{"formula": "one Sc atom on free-standing graphene with a divacancy whose 4 rim atoms are alternately substituted by N and O", "xc": "RPBE on r2SCAN+rVV10 geometries", "remark": "not checked against measurements; leaving the opening costs more", "barrier to pass through the sheet from where it lands [eV]": 0.73}
{"formula": "gas-phase proton-transfer reaction Ta(OH)₂Br₃ + H₂O → Ta(OH)₃Br₂ + HBr", "xc": "ωB97M-V//ωB97X-D3(BJ)", "remark": "this method missed its lab check on activation energies; a lower saddle may exist", "transition-state enthalpy at 298 K (relative to the separated reactants, singlet path, step 2 of 2) [kJ/mol]": -9.2}
{"formula": "a Ga vacancy near the interface of SiO2 on GaN(1-100)", "case": "1.5 Å into the GaN from interface 2, at a site bonded to 4 N", "xc": "r2SCAN", "remark": "one site in one model; a metastable level in HSE06; the defect moves or rebonds away from this site; the same calculation in HSE06 missed its lab check", "transition level above valence band of GaN (+3/+2) [eV]": 0.19, "transition level above valence band of GaN (+3/0) [eV]": 0.12, "transition level above valence band of GaN (+2/+1) [eV]": 0.07}
{"formula": "amorphous 1:4:1 indium-gallium-zinc oxide", "case": "O atom (neighbours Ga at 1.87 Å (which has 5 O), Ga at 1.92 Å (5 O), In at 2.10 Å (5 O)), defect-free quenched configuration #8", "xc": "LAK ΔSCF on r2SCAN geometries", "remark": "not checked against measurements; a learned potential made the glass", "core-level O 1s binding-energy shift (relative to its element's mean in the defect-free film) [eV]": -0.26}
{"formula": "monoclinic HfO2", "sg": "P21/c", "case": "As on O's site, threefold O site, charge +1, As relaxed off the site, like an interstitial beside a vacancy", "xc": "r2SCAN", "distance from As to Hf (the 2nd nearest Hf among the neighbors of As and of its starting site) [Å]": 2.56, "stretching force constant between As and Hf (the 2nd nearest Hf among the neighbors of As and of its starting site) [eV/Å²]": 8.8, "distance from As to O (the 3rd nearest O among the neighbors of As and of its starting site) [Å]": 3.09, "stretching force constant between As and O (the 3rd nearest O among the neighbors of As and of its starting site) [eV/Å²]": 1.7, "distance from As to O (the 4th nearest O among the neighbors of As and of its starting site) [Å]": 3.16, "stretching force constant between As and O (the 4th nearest O among the neighbors of As and of its starting site) [eV/Å²]": 0.9}
{"formula": "Si₃H₈(ads) → SiH₃SiHSiH₃(ads) + H(ads) on C54 TiSi₂(111) (Si termination, CH₃CH(CH₃)O precoverage 4.4 nm⁻²)", "case": "lateral cell area: 1.36 nm²", "xc": "r2SCAN+rVV10//rev-vdW-DF2", "remark": "the same calculation in rev-vdW-DF2 missed its lab check on clean surfaces' barriers; the layer has a lower arrangement that the search missed; the surface itself rearranges; counts from the reactant's rearranged layer; the top may be too high, as its layer is in a higher form than the reactant's; the search may have missed a lower arrangement of the layer; it binds differently on the clean surface; the clean surface's value is doubtful", "energy of the transition state less that on the clean surface, both relative to the gas [eV]": 2.26}
{"formula": "Si₃H₈* dissociation to SiH₃SiHSiH₃* + H* on the (112) face of Si-terminated tetragonal MoSi₂ carrying 2.4 (CH₃)₃CN per nm²", "case": "lateral cell area: 1.65 nm²", "xc": "harmonic transition-state theory on RPBE//rev-vdW-DF2", "remark": "the barrier may be too low, as DFT didn't follow the whole path", "log10 of the reaction probability per collision from the gas (300 °C, if the layer doesn't block it)": -17.0}
{"formula": "W substituting for Ru at the Σ7 (321)[-111] symmetric tilt grain boundary in CsCl-type RuAl", "case": "substituting for Ru 1.2 Å from the boundary plane, one solute atom per 1.00 nm²", "xc": "r2SCAN", "remark": "not checked against measurements", "segregation energy from a substitutional site in bulk RuAl (negative if bound) [eV]": -0.48}